Q: What does r2SCAN+U give for Li3Ni2OsO6 (C2/m, #12)?
A: The osmium electric field gradient (Vzz) is -3.81 ×10²¹ V/m² and the η of the EFG at Os is 0.88.

Q: What does r2SCAN with HSE06 band edges give for Cl on O's site in KAgO (I4/mmm) (in the growth that favours it most)?
A: The ΔEf(q = +1) with the Fermi energy at the VBM is 0.90 eV.

Q: What does r²SCAN give for CeSm5N6 (C2/m, #12)?
A: The ΔEf is -1.75 eV per atom.

Q: What does r2SCAN+rVV10 give for IrSbS4 (C2/m, #12)?
A: The iridium electric field gradient (Vzz) is -5.11 ×10²¹ V/m², the η of the EFG at Ir is 0.92, the magnitude of the Ir quadrupole coupling constant is 101 MHz and the position of the highest-frequency peak in the iridium NQR spectrum is 57.1 MHz.

Q: What does r2SCAN with HSE06 band edges give for interstitial niobium in monoclinic YNbO4?
A: The ZPL energy for electron capture by the +5 charge state is 2.63 eV, the E_rel (e⁻ capture at q = +5) is 0.76 eV, the average phonon energy for electron capture in charge state +5 is 61 meV, the lower bound on the Huang–Rhys factor S for electron capture in charge state +5 is 12.4, the classical nonradiative multiphonon (NMP) barrier for electron capture in charge state +5 is 1.15 eV and the Eem (radiative e⁻ capture, initial charge +5) is 1.87 eV.

Task: estimate the r2SCAN with spin–orbit coupling result for p-type conduction in CsYbBr3 (Pm-3m, #221) (remark: The undoped crystal's own electrons and holes change the coefficient by 10 μV/K or more up to 10¹⁸ per cm³ at 300 K, up to 10²⁰ at 600 K and up to 10²¹ at 900 K, and the second set's often at heavier doping and lower temperature too. Those values, of which some even have their sign reversed, hang on the gap, and on giving electrons and holes the same relaxation time. r2SCAN usually makes a gap too narrow. HSE06 gives these bands a gap of 2.36 eV; The holes are so heavy that they may hop rather than move in bands, which the calculation assumes).
Answer: S (900 K, doping 1e+21 cm⁻³) 5 uV/K

Task: estimate the r2SCAN with spin–orbit coupling result for Ca2FeIr4Si3 (P-4m2).
Answer: magnetocrystalline anisotropy K 3.01 MJ/m³ and MAE 3.2 meV per magnetic atom

Task: estimate the r2SCAN with HSE06 band edges result for oxygen on the fluorine site in TmMoO4F (C2/m, #12).
Answer: number of singly occupied orbitals in the +2 charge state 1